{"formula": "Pd2SSe", "sg": "P42, no. 77", "xc": "PBEsol", "heat of formation [eV/atom]": -0.36}
{"formula": "Ni4Cu", "sg": "I4/m", "xc": "PET-OMat-S (machine-learned potential)", "heat of formation [eV/atom]": 0.03}